DFT results

Task: estimate the mTASK result for B19 PdTi (Pmma, orthorhombic).
Answer: density of states within about 0.4 eV of the Fermi energy 0.906 states/eV per atom

Task: estimate the DFT (PBEsol) result for GdInAl2 (P4/mmm).
Answer: density of states within about 0.4 eV of the Fermi energy 0.458 states/eV per atom, spin polarization near the Fermi level -28.22 %, isotropic shear modulus μ (Hill approximation) 53.05 GPa, aggregate Young's modulus Y (VRH) 127.8 GPa, C11 142.4 GPa and C12 41.05 GPa